Calculated properties

1. MnFeAu$_{4}$Ga$_{2}$ (P4/mmm, tetragonal): DFT-r2SCAN calculated band-gap energy 0.00 eV
2. C$_{2}$H$_{6}$Mg (P2$_{1}$/c, monoclinic): vdW-DF3-opt2 formation enthalpy -0.11 eV per atom